DFT results

compound	space group	system	theory	nearest-neighbor distance averaged over all atoms [Å]	slab thickness d between the centres of the outermost atoms [Å]	shortest interatomic distance [Å]
(11-20)-oriented LaNi2In surface	R-3m	film thickness 11.1 Å	DFT (r2SCAN)	2.574	9.228	2.491
Y2RhAl4Ge2	I4/mmm	(001) surface, 9.8 Å film	DFT (r2SCAN)	2.668	6.966	2.484
V7Mo2	C2/m	(001) surface, 8.5 Å film	DFT (r2SCAN)	2.515	7.248	2.467
(010)-oriented BaPd2Al5 surface	Immm	film thickness 11.0 Å	DFT (r2SCAN)	2.601	9.721	2.350